Computed values

[OFR2] LaFeCN (P4/nmm, #129), at 15 GPa: density of states within about 0.2 eV of the Fermi energy = 0.375 states/eV per atom
[DSH] C6H4Br2O2Te (Pc, #7), on the lattice of C6H4Br2O2Se: computed band gap = 4.40 eV
[MACE-MPA-0 (machine-learned potential)] CaOsFeP2 (I-4m2, #119): softest optical mode frequency at q = 0 (negative if unstable) = 133.6 1/cm
[optB88-vdW] C22H12N2O2S (P-1, #2), at 4 GPa (remark: doubtful): me* = 4.02 m₀